Calculated properties

According to transition-state theory on optB88-vdW//r2SCAN+rVV10 (no better than guessing on published processes), the initial uptake of tetraisopropoxohafnium with no inhibitor on bare Cu(111) versus amorphous SiO2 with 4.1 OH per nm² (precursor at 10 Pa) (remark: r2SCAN+rVV10 missed its lab check on sticking probabilities; first steps on ideal surfaces, not a film's selectivity; one patch of a glass that a learned potential made; the slab has a lower form; this approach missed its lab check on selectivity; uptake on Cu(111) may be too high) has a log10 uptake rate on Cu(111) minus log10 uptake rate on SiO2 at 250 °C of -0.1 and a log10 uptake rate on Cu(111) minus log10 uptake rate on SiO2 at 350 °C of -0.8.